Crystal	Space group	Case	Theory	Remark	Result
a Ga dangling bond (backed by two As and one O) near the interface of Al2O3 on cation-terminated In0.5Ga0.5As(001)	-	0.5 Å into the In0.5Ga0.5As from interface 2, the lower cation-terminated (001) face of In0.5Ga0.5As against Al2O3, total charge -1, reaction: Ga-H → bare Ga + H in a nearby bond	HSE	one path at one site in one model; the bonds that change differ from those named; not checked against measurements	energy of the initial state relative to the neutral passivated site alone and an electron at the conduction edge of In0.5Ga0.5As 0.83 eV; energy of the transition state relative to the neutral passivated site alone and an electron at the conduction edge of In0.5Ga0.5As 2.17 eV; energy of the final state relative to the neutral passivated site alone and an electron at the conduction edge of In0.5Ga0.5As 1.71 eV
wurtzite zinc oxide	P63mc, hexagonal	F_{O}-Sn_{Zn} associate, ground-state configuration in each charge state	DD-r2SCAN	not checked against measurements	Ω_rel for q = +1 with E_F at the valence-band maximum 11.6 Å³; Ω_rel for q = +1 with E_F at the conduction-band minimum 14.1 Å³; formation energy shift per percent of tensile biaxial (001) strain, q = +1, at E_F = E_V -155 meV/%; rate of change of the formation energy with uniaxial-stress tensile strain along [100], q = +1, Fermi energy at the valence band edge, lowest value over orientations -55 meV/%; max ∂E_form/∂ε for [100] uniaxial stress, tension positive, maximum taken over orientations, charge state q = +1, ε_F = VBM -17 meV/%
RhAl	Pm-3m	Sb migration by the vacancy mechanism, starting from Sb on Rh's site and a vacancy of Rh, whose lowest pair has Sb moved to Al's site, rich limits set by the pure elements or spontaneous vacancies, ignoring other compounds	RPBE on r2SCAN geometries	the same calculation in r2SCAN missed its lab check; may not be converged with the cell's size; an upper bound; diffusion in real samples may be far faster	activation energy of diffusion with equilibrium vacancies, Rh-rich 4.33 eV; activation energy of diffusion with equilibrium vacancies, Al-rich 2.75 eV
monoclinic ZrO2, space group P21/c, with La on 6.25% and Nb on 6.25% of cation sites	-	Zr28La2Nb2O64 SQS supercell, one configuration, matched to the polar phase's (001) plane at 0% biaxial strain, own lowest-energy orientation	GGA-PBEsol	not checked against measurements	energy difference from the polar Pca2_1 film, E − E_film(Pca2_1) -28.2 meV per formula unit
reaction Ir(C2H4)(Cp)* → Ir(C2H4)* + (Cp)* on Ir(100)	-	-	r2SCAN+rVV10//rev-vdW-DF2	the same calculation in rev-vdW-DF2 missed its lab check; an adsorbate's ring lies on the surface, and has nearly left its metal	activation energy from the adsorbed reactant 0.65 eV
copper (Cu)	Fm-3m, cubic	bismuth as a solute on the (100) face, Bi incorporated in the step-edge row by replacing one Cu, Bi–Bi spacing 7.6 Å along the step, steps running along [011] between 11.4 Å terraces on non-reconstructed vicinal (9 -1 1)	GGA-PBEsol	-	height relative to the unrelaxed step edge 0.51 Å; lateral offset from the unrelaxed step edge toward the lower terrace 0.12 Å; minimum Bi-Cu distance 2.66 Å
amorphous In-Ga-Zn-O (In:Ga:Zn = 2:3:1)	-	In atom (bonded to 5 O at 2.10 to 2.16 Å), quenched structure 6, no defects	r²SCAN	such values missed their lab check, which had only other elements; a learned potential made the glass	quadrupole coupling constant C_Q of ¹¹⁵In 117 MHz; EFG asymmetry parameter η 0.58
In-Zn-O in the amorphous phase (In:Zn at. ratio 1:2)	-	O atom (bonded to 1 In and 3 Zn; 3.16 Å from the defect) at an O vacancy (charge +2; the missing O was bonded to 5 Zn; nearest metals Zn at 2.0 Å, Zn at 2.1 Å, Zn at 2.1 Å, Zn at 2.5 Å and Zn at 2.5 Å)	HSE06 on r2SCAN geometries	such values missed their lab check; a learned potential made the glass; includes a lasting rearrangement of the glass	C_Q (e²qQ/h) of ¹⁷O 2.45 MHz
α-quartz SiO2	P3221	Al on Si's site next to C on Si's site, net spin 2 μB at charge +1 and 1 μB at charge 0	HISS	the carrier changes its orbital on the way; such barriers missed their lab check, and real ones can be far lower	Marcus activation energy for hole capture by the defect in charge state 0 0.04 eV
Si(001)-2×1 surface without adsorbates	-	band of the antisymmetric B-H stretch of BH2 bonded to C and Si (one mode per cell) at the reacting site after the step BH3(g) → BH2* + H* (at the two atoms of one dimer (bare Si and bare C)), in-plane cell area of 2.4 nm²	rev-vdW-DF2	not checked against measurements; the product may have lower forms	infrared intensity I_⊥ (per cell, field perpendicular to the surface plane) 0.0 km/mol
HfZrO4	Cmmm	Rh on Zr's site	G0W0 from r2SCAN + r2SCAN relaxation energies	less sure for a partly filled d or f shell; the host's gap may be too narrow; not converged with the cell's size; not checked against measurements	acceptor ionization energy (0/-) 1.98 eV; (-/2-) CTL above the VBM 4.25 eV
the reaction Al(CH3)2* + WBr5* → Al(CH3)2Br* + WBr4* on W(110)	-	-	harmonic transition-state theory on r2SCAN+rVV10//rev-vdW-DF2	the same calculation in rev-vdW-DF2 missed its lab check on barriers; the saddle is mainly another motion than the bond's breaking; a reactant or product has no intact minimum; further bonds break past the saddle	log10 of the forward rate constant in s⁻¹ at 200 °C, per site at unit coverages 9.4; log10 of the forward rate constant in s⁻¹ at 300 °C, per site at unit coverages 9.8; log10 of the forward rate constant in s⁻¹ at 400 °C, per site at unit coverages 10.2
monoclinic (P21/c) ZrO2 with N on 1.56% of the anion sites and H on 1.56% of the anion sites	-	Zr32O62NH cell at its equilibrium lattice parameters	r2SCAN+rVV10	not checked against measurements	K_VRH 182 GPa; Hill-averaged shear modulus 93 GPa
tungsten disilicide (WSi2)	-	step edge parallel to [3-31] between (110) terraces, C11b structure, unreconstructed, one-layer-high step edge	RPBE on rescaled PBEsol geometries	the same calculation in r2SCAN+rVV10 missed its lab check	E_step per unit length (extrapolated to L → ∞ from terrace widths L = 3.4–10.2 Å) 95.2 meV/Å
amorphous In-Ga-Zn-O (In:Ga:Zn = 3:2:1)	-	O atom (bonded to 1 In and 2 Ga; to 2 In and 2 Ga without the defect; 2.87 Å from the defect) at an O vacancy with one H 6.8 Å away (charge +1; as H on metal; the missing O was bonded to 2 In, 1 Ga and 1 Zn; the metals nearest to the vacant site are Zn at 1.9 Å, In at 1.9 Å, Ga at 2.3 Å, In at 2.5 Å and In at 3.4 Å)	LAK on r2SCAN geometries	such values missed their lab check; a learned potential made the glass; includes a lasting rearrangement of the glass	C_Q (e²qQ/h) of ¹⁷O 4.23 MHz
gas-phase dissociative ionization e⁻ + MnCp(CO)2(NH3) → MnCp(CO)2⁺ + NH3 + 2 e⁻	-	-	PBE0-D3(BJ)//ωB97X-D3(BJ)	not checked against measurements; a ground state's spin is unsure	minimum energy thermochemically required for the reaction at 0 K 7.65 eV
monoclinic ZrO2	P21/c	Ca on Zr's site next to N on O's site, charge +1, at a 3-fold site of O, C1 symmetry, local vibrational mode: the only one, mainly a stretch of O-N	HSE06 at r2SCAN's lattice	its lab check passed, but had no case like this	ν_harm 1538 1/cm
In-Ga-O in the amorphous phase (In:Ga at. ratio 3:1)	-	O atom (bonded to 3 In and 1 Ga at 1.99 to 2.20 Å), quenched structure 8, no defects	HSE06 on r2SCAN geometries	such values missed their lab check; a learned potential made the glass	C_Q (e²qQ/h) of ¹⁷O 2.86 MHz
bare Ta(110)	-	ordered monolayer of the amine C10H6F17N (R-NH2 → RNH2*, R = 1H,1H,2H,2H-perfluorodecyl), 3.26 molecules per nm², 1 per cell	rev-vdW-DF2	this kind of calculation missed its lab check; such tilts were far too large	off-normal tilt of the molecular chains 32 °
additional zinc atom in the amorphous Ru72B28 matrix	-	relaxed from the largest voids, site-averaged	r²SCAN	a learned potential made the glass	QTAIM charge of Zn at the equilibrium position 0.34 e; Bader volume of Zn at its equilibrium site 10.3 Å³; Zn magmom, relaxed site 0 Bohr magnetons; shortest Zn–X distance (X = any atom), relaxed geometry 2.22 Å
diamond-cubic germanium	-	Sb_{Ge}-V_{Ge} associate, at the measured lattice, charge -2, spin 1/2, about Cs symmetry, nucleus: Ge with 4 Ge at 2.45 to 2.49 Å, 4.3 Å from the atom with the most spin, mean of 2 alike	PBEsol on HSE06 geometries	probably depends on the cell's size	Voronoi spin population of the atom 0.028 electrons
initially bare Ru(0001), then modified (added O: 15.9 per nm²)	-	recoil ejection of O from the surface, kick along the outward normal to the O atom, which has 3 O-Ru bonds to the surface and is outermost, 0.76 nm² cell at 0 K	RPBE on r2SCAN geometries	the same calculation in r2SCAN missed its lab check on differences between elements' cohesive energies	ΔE for removal of neutral O to infinity (all atoms frozen) 4.10 eV
Al on Hf's site near the interface of monoclinic HfO2(001) on amorphous SiO2	-	0.6 Å into the monoclinic HfO2 from interface 2, at a site bonded to 7 O	HISS	one site in one model; involves a charge at which the stack's own anions bond to each other; the same calculation in HSE06 missed its lab check	CTL (+1/0) relative to the m-HfO2 VBM 1.60 eV
reaction Al(N(CH3)2)2(Cp)* → Al(N(CH3)2)2* + (Cp)* on Al-terminated Ni2Al3(10-11)	-	-	RPBE//rev-vdW-DF2	an adsorbate's ring lies on the surface, and has nearly left its metal	activation energy from the adsorbed reactant 0.59 eV
monoclinic hafnia	-	In_{Hf}-N_{O} associate, charge -1, spin 1/2, on the O site with 3 Hf at a mean 2.08 Å, about C1 symmetry, nucleus: Hf with 6 O at 2.04 to 2.25 Å and 1 N at 2.16 Å, 2.16 Å from the atom with the most spin	DD-PBE0 on HSE06 geometries	this charge is never the stable one	Voronoi spin population of the atom -0.005 electrons
all-amorphous Al2O3-on-In3GaZn2O8 stack	-	Zn atom (bonded to 4 O at 1.90 to 2.12 Å; 4.5 Å from the defect's centre; 3.6 Å into the amorphous In3GaZn2O8 from the interface) at an O vacancy (charge 0; 1.1 Å into the amorphous In3GaZn2O8 from the interface) in a stack	PBEsol ΔSCF on HSE06 geometries	atoms' shifts narrowly missed their lab check; one small model of the interface; includes a wider rearrangement of the stack; atoms move off their sites	change in the same atom's Zn 2p binding energy on introducing the defect -0.07 eV; initial-state Zn 2p binding energy shift relative to the same atom in the defect-free structure 0.04 eV; core-hole screening contribution to the Zn 2p shift with respect to the same atom in the absence of the defect -0.11 eV
nitrogen-doped polar orthorhombic HfO2 (space group Pca2_1), N on 3.12% of anion sites, compensating V_O on 1.56% of O sites	-	(001) film, in-plane strain 0% (biaxial), Hf32O61N2 cell, uniform P → −P via Pbcm, O ions crossing cation planes	DFT-LDA	not checked against measurements	switching barrier E_b 180.5 meV per formula unit; energy difference between the reversed and initial states at fixed dopant positions 20.8 meV per formula unit; ½ΔP on switching, c-axis component 67.1 μC cm⁻²
amorphous phase of Ta2O5	-	reaction Ta-O + CH3OH → Ta-OCH3 + H-O of one molecule with one Ta-O bond, mean value for 3 representative bonds	r2SCAN on r2SCAN+rVV10 geometries	the same calculation in r2SCAN+rVV10 missed its lab check on reaction energies; a learned potential made the glass; the search is unsure in glasses with a metal; at some sites the attacked bond doesn't fully break; at some sites it includes a lasting rearrangement of the glass	reaction energy ΔE referenced to the isolated molecule and the bare glass, negative if favorable 1.67 eV
aluminum antimonide (AlSb)	F-43m, cubic	(111)[11-2] shear loading, all other σ_ij = 0	r²SCAN	-	elastic strain energy per atom at a shear strain of 21% 87.1 meV/atom; elastic strain energy per atom at a shear strain of 24.5% 113.6 meV/atom; elastic strain energy per atom at a shear strain of 28% 141.8 meV/atom; elastic strain energy per atom at a shear strain of 31.5% 171.0 meV/atom; elastic strain energy per atom at a shear strain of 35% 201.0 meV/atom; elastic strain energy per atom at a shear strain of 38.5% 231.0 meV/atom
gaseous CrOBr	-	name: bromooxochromium	G0W0@ωB97X-D3(BJ)//ωB97X-D3(BJ)	not checked against measurements	binding energy of occupied level 13, counted from the highest, with levels of like energy grouped 23.7 eV; binding energy of occupied level 14, counted from the highest, with levels of like energy grouped 28.2 eV; binding energy of occupied level 15, counted from the highest, with levels of like energy grouped 28.9 eV
fluorinated (111)-oriented slab of bixbyite In2O3 with 3.4 × 10¹⁴ fluorine atoms per cm²	-	ligand transfer F* + Al(CH3)3 → CH3* + AlF(CH3)2, which hands CH3 to a top In atom (originally bonded to 3 O and 3 F; already with 2 CH3 in place of as many F; already 2.7 Å from its original site), surface area of 1.78 nm² per cell	r2SCAN+rVV10	this method missed its lab check on barriers; a higher saddle may lie on the way	transition-state energy vs. reactants at infinite separation -1.02 eV
Cl on O's site in amorphous In-Ga-Zn oxide (In:Ga:Zn = 10:1:1)	-	Fermi level at the conduction band minimum, against ½Cl2 and ½O2	HSE06 (relaxed in HSE06)	a learned potential made the glass; not checked against measurements; some sites trap no further electrons	standard deviation of the site-dependent formation energy for the charge state q = +1 0.72 eV